Calculated properties

According to r²SCAN, intermetallic CaCu₄Sn₂ (310) (I4/mcm, tetragonal) (remark: on (310), C next to Cu, O to Ca and Cu) has an energy of CO2's fragments side by side in r2SCAN of -1.83 eV.

According to r²SCAN, intermetallic PrIn₂Sn (111) (P4/mmm, tetragonal) (remark: on (111), C nearest to In, O to In and Pr) has an energy of CO2's fragments side by side in r2SCAN of 0.13 eV.

According to r²SCAN, intermetallic ErAu₂ (110) (I4/mmm, tetragonal) (remark: on (110), C next to Er, O to Au and Er) has an energy of CO2's fragments side by side in r2SCAN of 0.34 eV.

According to r²SCAN, chalcopyrite MgSnAs₂ (110) (remark: on (110), C nearest to Sn, O to As and Mg) has an energy of CO2's fragments side by side in r2SCAN of 0.86 eV.